Calculated properties

Compound & Symmetry & System & Method & Result \\
\hline
cubic Au$_{4}$CdSc & F$\bar{4}$3m & - & WC & density of electronic states g(E) within roughly 0.2 eV on either side of the Fermi level 0.622 states/eV per atom \\
Ti3S5Te & P31m & - & rVV10 & density of electronic states g(E) within roughly 0.2 eV on either side of the Fermi level 0.255 states/eV per atom; Hill shear modulus 22.84 GPa; VRH Young's modulus 56.46 GPa; elastic stiffness coefficient c$_{11}$ 116.9 GPa; elastic stiffness coefficient c$_{12}$ 25.55 GPa; elastic stiffness coefficient c$_{13}$ 12.24 GPa \\
Nb4CuGa & I422 & - & HSE06 & density of electronic states g(E) within roughly 0.2 eV on either side of the Fermi level 0.585 states/eV per atom \\
orthorhombic Fe$_{5}$Hf & Cmmm & - & LDA & density of electronic states g(E) within roughly 0.2 eV on either side of the Fermi level 0.676 states/eV per atom; spin polarization near the Fermi level -10.95 %; maximum atom-resolved spin moment 2.227 μB \\
tetragonal Al$_{4}$Au$_{5}$Hf & P4/mmm & on the lattice of HfIr5Al4 & HSE06 & density of electronic states g(E) within roughly 0.2 eV on either side of the Fermi level 0.327 states/eV per atom \\
tetragonal CuAu$_{5}$ & P4/mmm & - & WC & density of electronic states g(E) within roughly 0.2 eV on either side of the Fermi level 0.276 states/eV per atom \\
hexagonal Al$_{3}$Ir$_{2}$La & P6/mmm & - & HSEsol & density of electronic states g(E) within roughly 0.2 eV on either side of the Fermi level 0.290 states/eV per atom \\
RhPt3 & Pmmm & - & r2SCAN+D3(BJ)-ATM & density of electronic states g(E) within roughly 0.2 eV on either side of the Fermi level 1.770 states/eV per atom; average electron speed at the Fermi level 3.294 10⁵ m/s; direction-averaged Drude plasma frequency 7.829 eV; direction-averaged ρλ 3.631 10⁻¹⁶ Ω m²; structural energy difference relative to the Pm$\bar{3}$m form 3.88 meV per atom \\